Simulation summary

| Compound | Symmetry | System | Functional | Remark | Result |
|---|---|---|---|---|---|
| hafnium oxide | Pca2₁ | lead incorporated on the hafnium sublattice (Pb_{Hf}) | r2SCAN with HSE06 band edges | such peaks were too low in GaN | PL peak position for radiative hole capture by the -1 charge state 2.09 eV |
| hydroxylated β-Ga₂O₃ substrate, (010) face, OH site density 5.8 nm^-2 (terminal) and 5.8 nm^-2 (bridging) | - | reaction O-ZnEt* + H2O → O-Zn(OH)* + C2H6 (co-reactant's ligand exchange; following O-H* + ZnEt2 → O-ZnEt* + C2H6; the grafted Zn is bonded to one O and two OH of the surface), 1.37 nm² cell | r2SCAN+rVV10 | - | ΔZPE‡ (transition state minus adsorbed state) -0.14 eV; zero-point energy correction to the transition-state energy relative to the separated reactants 0.00 eV; ZPE shift of the initial-state adsorption energy (before reaction) 0.14 eV; ΔE_ZPE of the overall reaction, from separated reactants to separated products 0.09 eV |
| short-circuited VN(111)/Al₀.₆₇Sc₀.₃₃N(0001)/VN(111) capacitor with a wurtzite film and N-terminated electrodes | - | 8 cation planes thick, ordered alloy with zigzag chains of the rarer cation, rock-salt VN strained to fit the film, abrupt single-domain model | RPBE on r2SCAN+rVV10 geometries | the same calculation in HSE06 missed its lab check; an electrode reconstructed; sensitive to spin | Φn (P pointing away from the interface) 2.05 eV; electron SBH at the interface on the head side of the polarization vector 1.99 eV; hole barrier height for polarization directed away from the interface 0.80 eV; p-type SBH (polarization into the interface) 0.85 eV |
| 2H-WS₂ (P63/mmc) containing 2.3×10²¹ cm⁻³ substitutional N_S defects (6.25% of S sites) | - | bulk layered crystal, periodic array of neutral dopants, at the undoped r2SCAN+rVV10 lattice, no spin-orbit coupling | HSE06 on r2SCAN+rVV10 geometries | not checked against measurements | computed energy gap of the pure host crystal 1.576 eV |
| Ta(CH₃)(a) → Ta(a) + CH₃(a) on the TaSi₂(101̄2) surface terminated by Si | - | - | harmonic transition-state theory on optB88-vdW//rev-vdW-DF2 | the same calculation in rev-vdW-DF2 missed its lab check on barriers; an earlier saddle may be higher; no saddle, and the path may rise further | log10 k_fwd (s⁻¹) at 200 °C 6.1; log10 k_fwd (s⁻¹) at 300 °C 7.1; log10 k_fwd (s⁻¹) at 400 °C 7.8; lg(k_rev/s⁻¹) at 300 °C, site-normalised, unit coverages 13.1 |
| lanthanum and tantalum co-doped Hf₀.₅Zr₀.₅O₂, monoclinic P21/c polymorph, 3.12% and 3.12% of cation sites respectively | - | stress-free, one quasi-random Hf15Zr15LaTaO64 cell | r2SCAN+rVV10 | - | average QTAIM atomic charge of La 2.14 e; average QTAIM atomic charge of Hf 2.72 e; average QTAIM atomic charge of Zr 2.68 e; average QTAIM atomic charge of Ta 3.04 e; average QTAIM atomic charge of O -1.35 e |
| clean (101̄0) surface of AlN | - | surface N atom (bonded to 3 Al, and to Si of the adsorbate; 0.2 Å above the adsorbate-free surface's top heavy atom) beside reacted SiMe3(NMe2) (split into C4H12NSi (on Al and N) and CH3 (on Al)), coverage 1.08 per nm² | HSE06 ΔSCF on r2SCAN+rVV10 geometries | its lab check passed, but had no case like this; other products may be lower | N 1s binding energy (referenced to the vacuum level of the adsorbate-free surface, calibrated to one measured line) 402.11 eV; N 1s binding energy shift relative to the substrate peak 0.99 eV |
| alpha-quartz silica | - | fluorine–boron defect pair (Fᵢ–B_{Si}), charge -1, spin 1/2, about C1 symmetry, nucleus: O with 2 Si at 1.68 to 1.85 Å, 2.01 Å from the atom with the most spin | HSE06 hybrid DFT | - | smallest-magnitude principal value of the ¹⁷O hyperfine tensor 73.0 MHz; ¹⁷O principal hyperfine coupling constant (middle by magnitude) 73.2 MHz; ¹⁷O A-tensor eigenvalue of largest magnitude -183 MHz; core-polarization contribution to the ¹⁷O isotropic hyperfine coupling constant 73.1 MHz |